Simulation summary

Crystal, Space group, Case, Theory, Remark, Result
Ba3Zn2Sn2, C2/m, "Sr substituting for Ba (8-fold site), 1 in 12", DFT-HSE06, doubtful: it includes the strain energy of another functional's geometry, ΔE_sub 0.07 eV
PtSSi, #29, -, DFT-r2SCAN, -, K0 156 GPa
MoNi8 (100), #139, 7.4 Å film, DFT-HSE06, doubtful, work function 4.34 eV
SbScY (100), #129, 10.7 Å film, DFT-r2SCAN, -, work function 3.55 eV
CoNi2Te2 (010), #72, 20.7 Å film, HISS, -, DOS within ~0.2 eV of EF 0.318 states/eV per atom
N2PU2, #164, -, PET-OMat-S (machine-learned potential), -, V/N 16.2 Å3/atom
SnGe3Si10, R3m, "Sb substituting for Ge (site 2 of 3), 1 in 9", PET-MAD-S 1.6 (machine-learned potential), -, ΔE_sub 0.84 eV
CdZnSnPbAs4, I-4, -, PET-MAD-S 1.6 (machine-learned potential), -, ΘD (elastic) 224.2 K
In3Te4, #166, "B_{Te} center (3-fold site), 1 in 16", r2SCAN+rVV10, -, ΔE_sub 3.59 eV
Ag3CrSe4, #215, -, DFT-r2SCAN, -, formation enthalpy -0.21 eV/atom
HfN8Nb2Ti5, #139, -, DFT-PBEsol, -, DOS within ~0.4 eV of EF 0.441 states/eV per atom
TaWRu6, P4/mmm, "neutral B interstitial, 32-atom cell, from the pure elements", r2SCAN+SOC, -, formation energy -1.25 eV
FH3K2Mg (100), #71, 9.9 Å film, SOGGA, -, ionization potential (IP) 4.01 eV
AlCo6Fe5, -, "(001) slab, about 12 Å thick ({110} on the underlying cubic axes), with Ir for the outermost Co", PBEsol+DMFT, -, long-time d-shell moment in the paramagnet (maximum over sites) 2.549 Bohr magnetons; max. d-shell μ_inst 2.782 Bohr magnetons
O6ScTaTi (100), #102, 9.4 Å film, LDA+U, -, conduction band minimum below the vacuum level 4.82 eV
Ge4Rh6Zr, #187, "neutral V_{Rh} center (5-fold site), 33-atom cell", DFT-PBEsol, -, DOS within ~0.4 eV of EF 0.462 states/eV per atom
NaCl-type SnTe, -, "Nb_{Sn} center, 1 in 16", r2SCAN+rVV10, -, total spin magnetic moment of the cell 3 Bohr magnetons; largest local spin magnetic moment μ_spin 2.240 Bohr magnetons
Cu2Ge2Pr, #139, -, DFT-r2SCAN, -, calculated band gap 0.00 eV
CrIr5 (110), #38, 6.9 Å film, PET-OMat-S (machine-learned potential), -, surface formation energy 2.88 J/m2
CuNbPd6, #123, "neutral Cu_{Nb} center, 32-atom cell", DFT-r2SCAN, -, mean outward relaxation of the nearest neighbours around the defect 0.002 Å; greatest distance moved by any host atom 0.013 Å
Nb3Si2 (100), #127, 13.4 Å film, DFT-HSE06, doubtful: it includes the strain energy of another functional's geometry, surface formation energy 2.70 J/m2
HfIr4TiZn2, #123, "vanadium incorporated on the titanium sublattice, 1 in 4", PET-OMat-S (machine-learned potential), -, ΔE_sub 1.32 eV
AgSbSn2, #166, "Pb_{Sn} center, 1 in 14", PET-OMAD-S (machine-learned potential), -, ΔE_sub 0.13 eV
L12 Al3Dy (111), -, 4.9 Å film, DFT-r2SCAN, -, surface formation energy 1.25 J/m2
CdCoMnSi (110), #99, 7.8 Å film, DFT (LDA), doubtful: it includes the strain energy of another functional's geometry, surface formation energy 1.90 J/m2
Pt2Au3, R-3m, -, DFT-r2SCAN, -, V/N 16.5 Å3/atom
Ag2Cu4Ni (11-20), #160, 4.0 Å film, MACE-MPA-0 (machine-learned potential), -, surface formation energy 1.19 J/m2
IrPdNi2Si2, P4mm, "neutral Pd-on-Ni antisite, 24-atom cell, from the pure elements", DFT-PBEsol, -, formation energy 0.49 eV
Ti3Hf2C2N3, C2, -, HISS, -, DOS within ~0.4 eV of EF 0.270 states/eV per atom
Bi2Cu2HfO4Se2, #139, -, SCAN0, -, calculated band gap 2.15 eV
AuGa2Zr, #123, "neutral V_{Au} center, 32-atom cell", DFT-PBEsol, -, DOS within ~0.4 eV of EF 0.416 states/eV per atom
BaNi2As2O8, R-3, "In substituting for Ni, 1 in 8", r2SCAN+rVV10, -, total spin magnetic moment of the cell 13.07 Bohr magnetons; largest local spin magnetic moment μ_spin 1.675 Bohr magnetons